According to r²SCAN, Va_Ge (q = 0) (6-fold site) in LaRuGe3 (space group #107) (25-atom supercell) has a near-Fermi-level density of states (DOS, window half-width ≈ 0.4 eV) of 0.454 states/eV per atom.
At the MS-B86bl level, a (10-10) film of Y3PSe2 (about 14 Å thick ({211} on the underlying cubic axes)) shows a WF of 3.21 eV.